Calculated properties

Task: estimate the DFT-LDA result for TaW2HfSe8 (P-6m2).
Answer: electronic DOS in a window of about ±0.4 eV centered on the Fermi energy 0.314 states/eV per atom